Calculated properties

Formula & Symmetry & System & Functional & Remark & Result \\
\hline
LaOs4Sb12 & Im-3 & r2SCAN structure & r2SCAN + spin-orbit coupling & - & ballistic conductance per area (across the (001) plane) 0.161 ×10¹⁵ S/m²; ballistic conductance per area (across the (110) plane) 0.171 ×10¹⁵ S/m²; ballistic conductance per area (across the (111) plane) 0.174 ×10¹⁵ S/m² \\
monoclinic P21/c Hf$_{0.5}$Zr$_{0.5}$O$_{2}$ with 18.8% cation-site Yb doping and 4.69% of O sites vacant for charge compensation & - & stress-free, one quasi-random Hf13Zr13Yb6O61 cell & r2SCAN meta-GGA & not checked against measurements; the polar phase is strongly distorted; the monoclinic phase is strongly distorted & energy relative to the polar Pca21 phase -28.5 meV per formula unit \\
Langmuir–Hinshelwood step RuCl₃(ad) + Al(CH₃CH(CH₂)CH₃)3Cl(ad) → Ru(CH₃CH(CH₂)CH₃)Cl₃(ad) + Al(CH₃CH(CH₂)CH₃)2Cl(ad) on Al-terminated RuAl(100) & - & - & RPBE//rev-vdW-DF2 & this method puts whole depositions too far uphill; a bond is so stretched that an adsorbate may be little more than its pieces & reaction energy (each species adsorbed separately) -0.29 eV \\
tetragonal Al$_{3}$Ti & I4/mmm & W$_{\mathrm{Ti}}$, D022 structure & GGA-PBEsol & not checked against measurements & formation energy relative to that of W's most stable site (extreme Al-rich limit, where a native defect costs no energy) 0.00 eV; formation energy relative to that of W's most stable site (extreme Ti-rich limit, where a native defect costs no energy) 0.00 eV; formation energy relative to that of W's most stable site (chemical potentials midway between their two extremes) 0.00 eV \\
gaseous Pt(CH2)(CH3)(CO)2 & - & - & ωB97X-D3(BJ) & - & dipole moment 1.41 D \\
Si(110) surface with each topmost Si atom capped by one hydrogen atom & - & PH3 adsorbed, 1.25 nm² cell & r2SCAN+rVV10 & not checked against measurements & molecular adsorption energy (negative if bound) -0.14 eV \\
amorphous In-Ga-Zn-O (In:Ga:Zn = 4:2:3) & - & O atom (bonded to 2 In and 2 Zn; 3.18 Å from the defect) at an O vacancy (charge +2; the missing O was bonded to 2 In, 1 Ga and 1 Zn; nearest metals Zn at 1.8 Å, Ga at 2.5 Å, In at 2.6 Å, In at 2.7 Å and Zn at 3.5 Å) & r2SCAN meta-GGA & not checked against measurements; a learned potential made the glass; the structure isn't a minimum in HSE06; without the cell's charged background, about 0.2 eV higher per unit of positive charge; with the core hole its sign may differ & initial-state O 1s binding-energy shift (relative to its element's mean in the defect-free film) 0.06 eV; initial-state O 1s binding-energy shift (relative to the same atom without the defect) -0.05 eV \\
gaseous RuF3(OH) & - & name: trifluoro(hydroxo)ruthenium & ωB97M-V without VV10//ωB97X-D3(BJ) & not checked against measurements; a ground state's spin is unsure & mean static electronic polarizability 7.01 Å³ \\
two-atom system of uncharged Be and Al in free space & - & lowest electronic state found, relative to the separate atoms & scalar-relativistic MP2 & not checked against measurements & interaction energy (1.2 Å apart) 12.06 eV; interaction energy (1.3 Å apart) 8.651 eV; interaction energy (1.4 Å apart) 6.037 eV; interaction energy (1.5 Å apart) 4.080 eV; interaction energy (1.6 Å apart) 2.667 eV; interaction energy (1.8 Å apart) 1.052 eV \\
InMe3 adsorbed on hydroxylated monoclinic HfO2(-111), with 2.3 terminal OH and 2.3 bridging OH per nm² & - & coverage 0.76 per nm², intact & r2SCAN+rVV10 & - & shortest bond from adsorbate C to surface Hf 2.41 Å; shortest bond from adsorbate In to surface O 2.22 Å; largest change in In-C bond length on adsorption 0.320 Å; largest change in C-H bond length on adsorption 0.016 Å \\
pre-reaction complex of the gas-phase oxidative addition Ru(CO)$_{3}$ + NH$_{3}$ → RuH(NH$_{2}$)(CO)$_{3}$ & - & singlet & r2SCAN-D4//ωB97X-D3(BJ) & not checked against measurements & enthalpy at 298 K relative to the separated reactants -151.6 kJ/mol \\
amorphous In-Ga-Zn oxide (In:Ga:Zn = 3:2:1) & - & O atom (bonded to 2 In, 1 Ga and 1 Zn; 3.72 Å from the defect) at interstitial H (charge +1; as a hydroxyl; nearest metals In at 2.5 Å, In at 2.7 Å, In at 2.7 Å, In at 2.9 Å and Ga at 2.9 Å) & r2SCAN meta-GGA & such values missed their lab check; a learned potential made the glass & quadrupole coupling C_Q of ¹⁷O -1.76 MHz; field-gradient asymmetry η 0.72 \\